First-principles data

compound, symmetry, case, method, workfunction [eV]
hexagonal Fe₃Te, "P6₃/mmc, no. 194", (101̄0)-oriented surface, r2SCAN meta-GGA, 4.28
orthorhombic MnTh₂N₃, "Immm, no. 71", (110)-oriented surface, DFT (PBEsol), 2.86
monoclinic Sc₂NiCu, "P2₁/m, no. 11", "(101)-oriented surface, non-spin-polarized", r2SCAN meta-GGA, 2.99
orthorhombic Li₂La₂Ge₃, "Cmcm, no. 63", (011)-oriented surface, r2SCAN meta-GGA, 3.05
cubic Mn₂CuAl, "Fm3̄m, no. 225", (111)-oriented surface, r2SCAN meta-GGA, 3.96
NbCr2C2, Cmcm, (130) surface, r2SCAN meta-GGA, 3.98
monoclinic CrNb₂Se₄, "C2/m, no. 12", (201̄)-oriented surface, r²SCAN+rVV10, 4.74
orthorhombic LaNi₂Rh₅B₂, "Cmmm, no. 65", (010)-oriented surface, DFT (PBEsol), 2.90
Co9B, Cmcm, (021) surface, r2SCAN meta-GGA, 4.21
Mn2Co3Ge, R-3m, (02-21) surface, r2SCAN meta-GGA, 4.25
tetragonal FeAg, "P4/mmm, no. 123", (110)-oriented surface, r2SCAN meta-GGA, 4.27
Mn3Ir, I4/mmm, (114) surface, r2SCAN meta-GGA, 4.63
hexagonal Ti₂BS, "P6₃/mmc, no. 194", (0001)-oriented surface, DFT (PBEsol), 5.04
orthorhombic CoRhAs, "Pnma, no. 62", (100)-oriented surface, DFT (PBEsol), 4.64
rhombohedral Y₂Co₃Ru, "R3̄m, no. 166", (011̄5)-oriented surface, r2SCAN meta-GGA, 3.33
VRu3Si2, P4/nmm, (001) surface, r2SCAN meta-GGA, 4.81
tetragonal Ta₁₉Ir₁₈Cu₃, "P4/mmm, no. 123", (001)-oriented surface, r2SCAN meta-GGA, 4.17
orthorhombic Sc₂Pd₃PtGa₂, "Pmc2₁, no. 26", (110)-oriented surface, r2SCAN meta-GGA, 3.99
cubic MgZrCu₄, "F4̄3m, no. 216", (110)-oriented surface, r2SCAN meta-GGA, 4.28
Ti₂AlC MAX phase, "P6₃/mmc, no. 194", (101̄0)-oriented surface, r2SCAN meta-GGA, 4.06
rhombohedral Co₄Si₇, "R3̄m, no. 166", "(0001)-oriented surface, non-spin-polarized", r2SCAN meta-GGA, 5.21
Co2NiGa3, P-3m1, (10-10) surface, r2SCAN meta-GGA, 4.67
D03 Ta₃W, -, (210)-oriented surface, r2SCAN meta-GGA, 4.11
rhombohedral Fe₈Al, "R3̄, no. 148", (54̄1̄3)-oriented surface, r2SCAN meta-GGA, 4.07